Calculated properties

1.0×10²¹ cm⁻³ Ge-doped SiC (polytype 4H, P63mc, C-site dopant fraction 2.08%), neutral dopant in a periodic supercell, quasi-cubic site with 4 Si neighbors, undoped r2SCAN lattice parameters, 3m site symmetry, without SOC by HSE06 on r2SCAN geometries (remark: not checked against measurements; another form is close in energy, and other methods may prefer it; other states lie between the host-like edges) => calculated E_LUMO − E_HOMO of the doped cell over the sampled k-points 2.704 eV
In2O3 (Ia-3) doped with antimony to 9.5×10²⁰ cm⁻³ (3.12% of the indium sites), neutral dopant in a periodic supercell, site coordinated by 6 O, undoped r2SCAN lattice parameters, site symmetry -3, without SOC by HSE06 on r2SCAN geometries (remark: not checked against measurements; another form is close in energy, and other methods may prefer it; its carriers just fill a band of the ordered array, and might be free in a random alloy) => calculated E_LUMO − E_HOMO of the doped cell over the sampled k-points 0.397 eV
SiGe (space group F-43m) doped with 8.7×10²⁰ cm⁻³ C occupying 3.7% of the Ge sublattice, chemically ordered alloy, periodic neutral impurities, r2SCAN lattice of the undoped host, spin-orbit coupling neglected by r2SCAN (remark: not checked against measurements; other states lie between the host-like edges) => calculated E_LUMO − E_HOMO of the doped cell over the sampled k-points 0.307 eV
Ge (Fd-3m) doped with 0.463 at.% substitutional Sn (2.0×10²⁰ cm⁻³), periodic dopants in charge state q = 0, undoped lattice parameters from r2SCAN, w/o SOC, CB edge taken as Ec(L) by r2SCAN (remark: not checked against measurements; other states lie between the host-like edges) => calculated E_LUMO − E_HOMO of the doped cell over the sampled k-points 0.390 eV
1.3×10²¹ cm⁻³ Te-doped SiC (polytype 4H, P63mc, Si-site dopant fraction 2.78%), periodic neutral impurity centers of C1h symmetry, pseudo-cubic site with a first shell of 4 C, pristine r2SCAN lattice vectors, non-SOC calculation by LAK on r2SCAN geometries (remark: not checked against measurements; another form is close in energy, and other methods may prefer it) => calculated E_LUMO − E_HOMO of the doped cell over the sampled k-points 0.612 eV
1.0×10²¹ cm⁻³ Te-doped SiC (polytype 4H, P63mc, C-site dopant fraction 2.08%), periodic array of neutral dopants, site beside 4 Si (hexagonal), at the undoped r2SCAN lattice, site symmetry m, no spin-orbit coupling by HSE06 on r2SCAN geometries (remark: not checked against measurements; another form is close in energy, and other methods may prefer it) => calculated E_LUMO − E_HOMO of the doped cell over the sampled k-points 0.601 eV
F-43m SiGe with [C_Si] = 1.5×10²¹ cm⁻³ (6.25% of Si sites), chemically ordered alloy, periodic neutral impurities, r2SCAN lattice of the undoped host, spin-orbit coupling neglected by LAK on r2SCAN geometries (remark: not checked against measurements; other states lie between the host-like edges) => calculated E_LUMO − E_HOMO of the doped cell over the sampled k-points 0.819 eV
C2/m β-Ga2O3 with 8.33% Al-for-Ga substitution (3.2×10²¹ dopants per cm³), periodic neutral impurity centers of C1h symmetry, 6 O in the first coordination shell, pristine r2SCAN lattice vectors, non-SOC calculation by TASK on r2SCAN geometries (remark: not checked against measurements; another form is close in energy, and other methods may prefer it) => calculated E_LUMO − E_HOMO of the doped cell over the sampled k-points 4.125 eV
C2/m β-Ga2O3 with 2.78% Se-for-O substitution (1.6×10²¹ dopants per cm³), periodic array of neutral dopants, site beside 3 Ga (1 of them tetrahedral), at the undoped r2SCAN lattice, no spin-orbit coupling by r2SCAN (remark: not checked against measurements; other states lie between the host-like edges) => calculated E_LUMO − E_HOMO of the doped cell over the sampled k-points 2.315 eV
3.0×10²¹ cm⁻³ Ge-doped SiC (polytype 4H, P63mc, Si-site dopant fraction 6.25%), neutral dopants periodically arranged on hexagonal sites (4 C neighbors, symmetry 3m), undoped lattice constants from r2SCAN, SOC omitted by r2SCAN (remark: not checked against measurements; another form is close in energy, and other methods may prefer it; other states lie between the host-like edges) => calculated E_LUMO − E_HOMO of the doped cell over the sampled k-points 2.572 eV
SnO2 (P42/mnm) heavily doped with S to 1.1×10²¹ cm⁻³ (2.08% substitution of O), periodic array of neutral dopants, at the undoped r2SCAN lattice, site symmetry m, no spin-orbit coupling by LAK on r2SCAN geometries (remark: not checked against measurements; another form is close in energy, and other methods may prefer it) => calculated E_LUMO − E_HOMO of the doped cell over the sampled k-points 1.995 eV
C2/m β-Ga2O3 with 8.33% Nb-for-Ga substitution (3.2×10²¹ dopants per cm³), periodic neutral impurity centers of C1h symmetry, 6 O in the first coordination shell, pristine r2SCAN lattice vectors, non-SOC calculation by HSE06 on r2SCAN geometries (remark: not checked against measurements; other states lie between the host-like edges) => calculated E_LUMO − E_HOMO of the doped cell over the sampled k-points 0.105 eV
diamond-cubic Ge (Fd-3m) with 3.12% of its atoms replaced by C (1.4×10²¹ cm⁻³), periodic dopants in charge state q = 0, undoped lattice parameters from r2SCAN, w/o SOC, CB edge taken as Ec(L) by LAK on r2SCAN geometries (remark: not checked against measurements; other states lie between the host-like edges) => calculated E_LUMO − E_HOMO of the doped cell over the sampled k-points 0.233 eV
Si (Fd-3m) with N on 0.781% of the Si sites (3.9×10²⁰ cm⁻³), periodic array of neutral dopants, at the undoped r2SCAN lattice, site symmetry 3m, no spin-orbit coupling by LAK on r2SCAN geometries (remark: not checked against measurements; another form is close in energy, and other methods may prefer it; other states lie between the host-like edges) => calculated E_LUMO − E_HOMO of the doped cell over the sampled k-points 0.726 eV
In2O3 (Ia-3) with Tl on 3.12% of the In sites (9.5×10²⁰ cm⁻³), periodic array of neutral dopants, site beside 6 O, at the undoped r2SCAN lattice, site symmetry 2, no spin-orbit coupling by HSE06 on r2SCAN geometries (remark: not checked against measurements; another form is close in energy, and other methods may prefer it; other states lie between the host-like edges) => calculated E_LUMO − E_HOMO of the doped cell over the sampled k-points 2.442 eV